| crystal | system | theory | remark | result |
|---|---|---|---|---|
| hydroxylated β-Ga₂O₃(010) surface with 5.8 terminal and 5.8 bridging OH groups per nm² | surface Ga atom (bonded to 5 O, and to O of the adsorbate; 1.8 Å below the adsorbate-free surface's top heavy atom) beside intact adsorbed HCOOH, coverage = 0.73/nm2 | r2SCAN ΔSCF on r2SCAN+rVV10 geometries | its lab check passed, but had no case like this; partly dissociated, with a bond stretched by over 18%; its calibration, in a metal, may not carry over; at best metastable, as a reacted form is lower | core-level Ga 2p3/2 binding energy (from the vacuum level of the adsorbate-free surface, calibrated to one measured line) 1122.69 eV |
| decomposition of CH₃C(CH₃)NC(CH₂)NCH(CH₂)CH₂* into CH₃C(CH₂)NC(CH₂)NCH(CH₂)CH₂* and H* over Ni/Si-terminated NiSi(010) (lattice constants ordered b < a < c) | - | rev-vdW-DF2 | this method missed its lab check | activation barrier from the adsorbed reactant 0.59 eV |